DFT results

diffusion of the pair of substitutional Si and a vacancy on Cu sites along the (112)[1-10] symmetric tilt grain boundary in θ-CuAl2; r²SCAN (remark: not checked against measurements); energy change on moving the defect from bulk CuAl2 to the boundary (negative if energetically favourable): -0.44 eV